Computed values

non-SCC DFTB (tight binding) run on stishovite (SiO2) (P42/mnm, No. 136) finished: energy relative to the P1 structure = 137.5 meV/atom